Computed values

According to rev-vdW-DF2, atomic H adsorbed on Al/Ni-terminated NiAl(110) precovered with 12.8 Al per nm² (slab area 0.94 × 10⁻¹⁴ cm² per cell) has an adsorbate-induced work function change of 0.03 eV and a harmonic ν_max of the adsorbate of 1220 cm⁻¹.
At the r2SCAN+rVV10 level, octafluorocyclobutane adsorbed on bare Ti(0001) (molecular adsorption, coverage 0.84 nm⁻²) (remark: the slab's magnetism is unchecked; the slab's magnetism is probably much exaggerated; at best metastable, as a reacted form is lower in r2SCAN+rVV10) shows a work function shift upon adsorption of -0.16 eV and an absolute Hirshfeld spin moment of the adsorbate of 0.16 μ_B.
At the r2SCAN+rVV10 level, SiH2 on clean C54-TiSi2(001) (molecular adsorption, coverage 0.64 nm⁻²) (remark: the thin slab distorts; the surface is metastable, as it has a lower form) shows a work function shift upon adsorption of 0.05 eV.
At the r2SCAN+rVV10 level, Si2H6 adsorbed on bare RuAl(110) (coverage 1.00 per nm², reacted: split into 2 × SiH (on Ru) and 4 × H (on Ru), 4 Si-H and 1 Si-Si bonds opened) shows a work function shift upon adsorption of -0.16 eV.
At the rev-vdW-DF2 level, adsorbed ScCl on Al3Sc(111) (mixed Al/Sc termination, N precoverage 12.1 nm⁻²) (slab area 1.16 × 10⁻¹⁴ cm² per cell) (remark: the surface itself rearranges; the layer has a lower arrangement that the search missed; may include a further rebuilding of the surface) shows an adsorbate-induced work function change of -0.29 eV and a harmonic ν_max of the adsorbate of 374 cm⁻¹.
At the r2SCAN+rVV10 level, SiCl4 on the bare aluminum (111) surface (molecular adsorption, coverage 0.91 nm⁻²) (remark: at best metastable, as a reacted form is lower in r2SCAN+rVV10) shows a work function shift upon adsorption of -0.16 eV.
According to rev-vdW-DF2, Al(N(CH3)2)(C2H5) fragment on the aluminum-terminated Al3Ta(110) surface has an adsorption-induced work function change at a coverage of one adsorbate per 1.4 nm² of -0.39 eV and a harmonic ν_max of the adsorbate of 2974 cm⁻¹.
At the r2SCAN+rVV10 level, Si2H6 on the bare ruthenium (0001) surface (coverage 0.99 per nm², reacted: split into Si2H2 (on Ru) and 4 × H (on Ru), 4 Si-H bonds opened) shows a work function shift upon adsorption of -0.39 eV.
At the r2SCAN+rVV10 level, C2H2 on the 0.25 ML fcc-O (2×2) precovered Ir(111) surface (molecular adsorption, coverage 0.98 nm⁻²) (remark: a bond of the surface opens) shows a work function shift upon adsorption of -0.56 eV.
According to rev-vdW-DF2, AlClI adsorbed on Al-terminated theta-CuAl2(001) has an adsorption-induced work function change at a coverage of one adsorbate per 1.46 nm² of 0.56 eV and a harmonic ν_max of the adsorbate of 484 cm⁻¹.
According to rev-vdW-DF2, Al(CH3)3 adsorbed on Mo(110) precovered with 7.1 F per nm² (1.12 nm² cell) (remark: the layer rearranges into a higher form than its reference, and a lower one may exist) has an adsorbate-induced work function change of -0.84 eV and a harmonic ν_max of the adsorbate of 3021 cm⁻¹.
At the r2SCAN+rVV10 level, C2H2 adsorbed on bare W(110) (coverage 0.88 per nm², intact) shows a work function shift upon adsorption of -0.36 eV.
At the r2SCAN+rVV10 level, Si2H6 on the bare rhodium (111) surface (coverage 1.01 per nm², reacted: split into Si2H2 (on Rh) and 4 × H (on Rh), 4 Si-H bonds opened) shows a work function shift upon adsorption of -0.37 eV.